amorphous Ta$_{0.91}$Ti$_{0.09}$O$_{2.455}$ by r2SCAN+rVV10 (remark: a learned potential made the glass) -> density (d) 7.265 g/cm3, E-modulus 94.1 GPa, mean number of nearest neighbours around a cation 5.62, bond length averaged over all bonds 1.954 Å, formation energy E$_f$ -3.05 eV per atom
amorphous Si$_{0.7}$Y$_{0.3}$O$_x$N$_y$ (N/(N+O) = 0.31) by r2SCAN+rVV10 (remark: a learned potential made the glass) -> density (d) 3.547 g/cm3, E-modulus 116 GPa, mean number of nearest neighbours around a cation 4.71, bond length averaged over all bonds 1.944 Å, formation energy E$_f$ -2.60 eV per atom
amorphous Ta$_2$O$_5$-doped ZrO$_2$ (18.3 mol% Ta$_2$O$_5$) by r2SCAN+rVV10 (remark: a learned potential made the glass) -> density (d) 6.336 g/cm3, E-modulus 119 GPa, mean number of nearest neighbours around a cation 6.30, bond length averaged over all bonds 2.091 Å, formation energy E$_f$ -3.44 eV per atom
amorphous Co83P17 by DFT (r2SCAN) (remark: a learned potential made the glass) -> density (d) 8.268 g/cm3, average CN 12.2, bond length averaged over all bonds 2.478 Å, formation energy E$_f$ -0.0670 eV per atom
amorphous Sb58Se42 by r2SCAN+rVV10 (remark: a learned potential made the glass) -> density (d) 5.621 g/cm3, E-modulus 25.3 GPa, average CN 2.75, bond length averaged over all bonds 2.747 Å, formation energy E$_f$ -0.0791 eV per atom
amorphous Si$_{0.75}$Zr$_{0.25}$O$_x$N$_y$ (N/(N+O) = 0.56) by r2SCAN+rVV10 (remark: a learned potential made the glass) -> density (d) 3.528 g/cm3, E-modulus 150 GPa, mean number of nearest neighbours around a cation 4.43, bond length averaged over all bonds 1.851 Å, formation energy E$_f$ -1.99 eV per atom
amorphous Hf$_{0.58}$Si$_{0.22}$Zr$_{0.2}$O$_2$ by r2SCAN+rVV10 (remark: a learned potential made the glass) -> density (d) 7.106 g/cm3, E-modulus 136 GPa, mean number of nearest neighbours around a cation 5.87, bond length averaged over all bonds 2.038 Å, formation energy E$_f$ -3.53 eV per atom
amorphous La54Hf46 oxynitride with 15% N by r2SCAN+rVV10 (remark: a learned potential made the glass) -> density (d) 7.679 g/cm3, E-modulus 100 GPa, mean number of nearest neighbours around a cation 6.32, bond length averaged over all bonds 2.329 Å, formation energy E$_f$ -3.41 eV per atom